The reaction C2H5* → C2H5(g) (desorption of a radical) at a surface In atom on otherwise clean (110)-oriented InP surface (a neighbouring P bears nothing, 1.47 nm² cell) was studied in HSE06-D3(BJ)//r2SCAN+rVV10 (remark: not checked against measurements), where its desorption energy equals 0.89 eV.
The reaction Cl* → Cl(g) (desorption of a radical) at a surface As atom on otherwise bare β2(2×4)-reconstructed InAs(001) surface (a neighbouring As bears nothing, the dimer is a top one, 2.96 nm² cell) was studied in r2SCAN+rVV10 (remark: not checked against measurements), where its desorption energy equals 2.05 eV.
Within rev-vdW-DF2//r2SCAN+rVV10, the reaction CH3* → CH3(g) (desorption of a radical) at a surface In atom on otherwise clean InSb(110) (a neighbouring Sb bears nothing, 1.80 nm² cell) (remark: not checked against measurements) is found to have a desorption energy of 1.26 eV.